Crystal & Space group & Case & Method & Remark & Result \\
\hline
SiOC(CH$_3$)(CHC(CH$_3$)(O)) adsorbate on Ru(0001) & - & - & rev-vdW-DF2 & some starts fell apart, so it may be short-lived & sum of net atomic Bader charges over the adsorbate -0.16 e; work-function difference between the surface with and without the adsorbate, one adsorbate per 1.02 nm² -0.64 eV; maximum harmonic vibrational wavenumber of the adsorbate 3018 1/cm \\
cubic O$_3$Y$_2$ & - & sodium hopping between interstitial positions, path: the lowest for long-range travel, charge +1 & r2SCAN & a rival form or path lies close; not checked against measurements & migration volume (positive if pressure raises the barrier) 3.7 Å^3; strain derivative of the migration barrier for biaxial strain in the (001) plane (tensile positive), minimum over orientations -50 meV/%; rate of change of the diffusion barrier with equibiaxial tensile strain in the (001) plane, highest value over orientations -12 meV/%; min. dE_m/dε over orientations (uniaxial stress ∥ [110], tensile ε > 0) -60 meV/%; largest (most positive) strain coefficient of the migration energy among orientations, under uniaxial tension along [110] 38 meV/% \\
amorphous InGaZnO4 with 6.9 OH per nm² & - & reaction C3H9OSi* + H* → C3H10OSi at a full inhibitor layer of (dimethylamino)trimethylsilane (bound by SiMe3(NMe2) + H* → SiC3H9* + C2H7N; 3.4 per nm²), 1.16 nm² cell & transition-state theory on optB88-vdW//r²SCAN+rVV10 & r2SCAN+rVV10 missed its lab check on layers' densities and losses; one patch of a glass that a learned potential made; the saddle may be that of another motion; the slab has a lower form & Arrhenius activation energy in the forward direction at 250 °C 1.33 eV; lg(k$_{forward}$/s⁻¹) at 250 °C 0.6; log10 of the reverse rate constant in s⁻¹ at 250 °C 10.9 \\
methylated amorphous SiO2 (a model of SiOCH), with 2.8 Si-CH3 and 1.4 OH per nm² & - & reaction O-H* + HfCl4 → O-HfCl3* + HCl at a full inhibitor layer of bis(dimethylamino)dimethylsilane (bound by SiMe2(NMe2)2 + H* → SiC4H12N* + C2H7N; 0.7 per nm²), 1.45 nm² cell & HSE06-D3(BJ)//r²SCAN+rVV10 & not checked against measurements; one patch of a glass that a learned potential made; the slab may have a lower form & transition-state energy relative to the separated reactants 0.11 eV; activation barrier relative to the adsorbed state 0.79 eV; ΔE‡ shift of the TS level by the inhibitor (inhibited − uninhibited, best site on each) 0.50 eV; reaction energy with the products still adsorbed, referenced to the separated reactants -0.20 eV; energy of the separated products relative to the separated reactants 0.13 eV \\
antipolar Pbca HfO$_2$ co-doped with 3.12% Gd and 3.12% Sc on the cation sublattice and charge-compensated by 1.56% vacancies on the O sublattice & - & fully relaxed Hf$_{30}$GdScO$_{63}$ supercell, one special quasi-random structure & r²SCAN+rVV10 & not checked against measurements & energy relative to the polar orthorhombic Pca2_1 phase -17.7 meV per formula unit \\
monoclinic HfO2 & P21/c & In on Hf's site next to a vacancy of O, charge +1, on the O site with 3 Hf at 2.04 to 2.14 Å, atom: O with 2 Hf at 2.00 to 2.11 Å and 1 In at 2.15 Å, 2.2 Å from the defect & HSE06 ΔSCF on r²SCAN geometries & such values missed their lab check & oxygen 1s core-electron binding energy minus its value at the same site in the defect-free lattice 0.30 eV; O 1s XPS chemical shift vs. the mean of all oxygen sites in the defect-free crystal 0.04 eV \\
SiBr2I2 adsorbed on Si-terminated TaSi2(10-12) & - & - & r²SCAN+rVV10//rev-vdW-DF2 & the same calculation in rev-vdW-DF2 missed its lab check on binding energies & ΔG of adsorption at 200 °C and a pressure of 10 Pa, harmonic adsorbate model 0.72 eV; ΔG of adsorption at 300 °C and a pressure of 10 Pa, harmonic adsorbate model 0.99 eV; ΔG of adsorption at 400 °C and a pressure of 10 Pa, harmonic adsorbate model 1.25 eV \\
Bi substituted at the W position in non-crystalline WN & - & site-averaged & RPBE on r²SCAN geometries & not checked against measurements; a learned potential made the glass; only 1 site gave a value; sites were chosen for an easy hop of the host's atom & E$_m$ into a neighbouring V_W 0.89 eV \\